Formula; Symmetry; System; Functional; Remark; Result
HfO₂ (hafnium(IV) oxide); Pca2₁; C(O), charge -1, spin 1/2, on the O site with 4 Hf at a mean 2.18 Å, about C1 symmetry, nucleus: Hf with 6 O at 2.09 to 2.31 Å and 1 C at 2.21 Å, 2.21 Å from the atom with the most spin; r2SCAN on HSE06 geometries; the electron may be partly the host's own; net spin on the atom (in its Voronoi cell) 0.040 electrons
hafnium-doped rocksalt AlN, dopant site fraction 18.8%, compensating cation-vacancy site fraction 6.25%; -; unstressed, disorder represented by a single Al₃₆Hf₉N₄₈ quasirandom cell; HSE06 on r2SCAN+rVV10 geometries; the same calculation in r2SCAN+rVV10 missed its lab check; energy relative to the wurtzite phase 154.6 meV per formula unit
freestanding Hf₀.₅Zr₀.₅O₂ membrane with (100) faces and 5 cation layers, derived from the tetragonal P42/nmc polymorph; -; orientation given in the axes of a 3.6 × 3.6 × 5.2 Å cell, Hf planes alternating with Zr planes, both faces clean; HSE06 on r2SCAN+rVV10 geometries; "not checked against measurements; the k-mesh can miss a band edge"; electron affinity (from the bulk band edge, mean of both faces) 0.92 eV
the aqueous cleavage of the In-O bond of In(OH)2(H2O)-OZn(OH)(H2O)2 (a cluster model of an oxide of In, Ga, Zn or Sn, such as IGZO or ITO) by HF; -; 3 further explicit waters, etchant at 1 mol/L, a path on which the metal first binds the new group; ωB97M-V/SMD//B3LYP-D4; "this method missed its lab check; includes the metal's uptake of water; the metal may hold too few waters; forms with a further bridge, which can be much lower, were left out"; "Gibbs energy of the reactant complex relative to the separated reactants (25 °C) -37.7 kJ/mol; Gibbs energy of the first transition state relative to the separated reactants (In-F forms, 25 °C) 2.5 kJ/mol; Gibbs energy of the first intermediate relative to the separated reactants (with the bond whole and a new group other than water on the metal, 25 °C) -45.2 kJ/mol; Gibbs energy of the second transition state relative to the separated reactants (2 H transfers, 25 °C) -4.9 kJ/mol; Gibbs energy of the second intermediate relative to the separated reactants (with the bond whole and a new group other than water on the metal, 25 °C) -10.7 kJ/mol; Gibbs energy of the third transition state relative to the separated reactants (In-O breaks, 25 °C) -3.0 kJ/mol"
amorphous Ga-Zn-O with Ga:Zn = 5:1; -; Ga atom (bonded to 4 O at 1.84 to 1.87 Å) (the higher in coupling of 2 such), quenched structure 2, no defects; r2SCAN with semicore states; "such values missed their lab check; a learned potential made the glass"; quadrupole coupling C_Q of ⁷¹Ga 14.4 MHz
gaseous GeFI2; -; name: fluorodiiodogermyl radical; ωB97X-D3(BJ); -; zero-point energy 0.098 eV
W(110) bearing 8.0 terrace F per nm²; -; etch step *WF4 + *F → WF5(g) (the W is an adatom, and takes F from the terrace), 1.13 nm² surface cell; RPBE//r2SCAN+rVV10; not checked against measurements; reaction energy (to the adsorbed products, before desorption) 0.60 eV
β-trisilicon tetranitride; P6₃/m; Ptᵢ, under the most favourable growth conditions for the dopant, Δμ_Pt = -0.35 eV relative to the elemental phase; r2SCAN with HSE06 band edges; "a lower state may be missing; an unsure finite-size correction; not checked against measurements"; "formation energy with Fermi level at valence band top (charge +4) 2.82 eV; formation energy with Fermi level at valence band top (charge +3) 2.06 eV"
Y-doped polar orthorhombic ZrO₂ (Pca2₁) with Y on 12.5% of cation sites, compensating vacancies on 3.12% of O sites, and the dopants filling adjacent cation planes normal to b in turn; -; relaxed lattice, Zr₂₈Y₄O₆₂ simulation cell; r2SCAN+rVV10; the polar phase is strongly distorted; "mean static permittivity (at fixed strain) 27.9; mean optical permittivity 4.87; static permittivity along the long axis a (at fixed strain) 22.3; static permittivity along b (at fixed strain) 27.3; static permittivity along the polar axis c (at fixed strain) 34.1"
Ti (titanium); P6₃/mmc; Nᵢ, P_NH₃ = P_H₂ = 1 bar, solid solution only, compounds not considered; r2SCAN+rVV10 on rescaled r2SCAN geometries; "the same calculation in r2SCAN missed its lab check on heats of solution; beyond the dilute limit, so only a formal value"; "log10 of the solubility in N atoms per host atom (100 °C) 51.2; log10 of the solubility in N atoms per host atom (400 °C) 28.9; log10 of the solubility in N atoms per host atom (800 °C) 18.8"
a-InGaZnO (In:Ga:Zn = 3:2:1); -; "In atom (bonded to 5 O; 3.75 Å from the defect) at an O vacancy (charge 0; the missing O was bonded to 3 In and 1 Ga; nearest metals In at 1.4 Å, Ga at 2.1 Å, In at 2.3 Å, In at 2.6 Å and Zn at 3.3 Å)"; DFT-r2SCAN; "such values missed their lab check, which had only other elements; a learned potential made the glass; it may ionize in a larger cell"; "quadrupole coupling C_Q of ¹¹⁵In -268 MHz; field-gradient asymmetry η 0.65"
separation of gas-phase Au(N₂) into neutral Au and N₂ fragments; -; -; B2GP-PLYP-D3(BJ)//ωB97X-D3(BJ); not checked against measurements; bond dissociation energy at 0 K 0.04 eV